DFT results

1. CrB-type YSi, uniaxial strain ε = -1.5% along [010]: GGA-PBEsol lowest optical phonon frequency at Γ (imaginary shown as negative) 153.9 cm⁻¹
2. monoclinic Zn$_5$HgO$_6$ (space group C2/m, #12): GGA-PBEsol lowest optical phonon frequency at Γ (imaginary shown as negative) 15.96 cm⁻¹
3. monoclinic CdZn$_2$Te$_3$ (space group Cc, #9), (001) in-plane biaxial strain of -1.5%: GGA-PBEsol strain energy E$_s$ 3.996 meV atom⁻¹, ⟨σ$_∥$⟩ (tension positive) -1.455 GPa
4. monoclinic MgSb$_2$F$_8$ (space group C2/m, #12): HSE06+D3(BJ) formation energy per atom -2.7 eV per atom